VHfCN (R3m), -0.75% uniaxial strain along [1-100] by PBEsol -> mean atomic volume 10 Å3/atom
Sn3GeSi2 (C2221) by SCAN -> mean atomic volume 28 Å3/atom